Simulation summary

Within DFT-r2SCAN, the Au_i defect in periclase (magnesium monoxide) (remark: the spin is unsure; a lower state may be missing) is found to have an on-site magnetic moment of Au in the 0 charge state, integrated over the PAW sphere of 0.18 μB.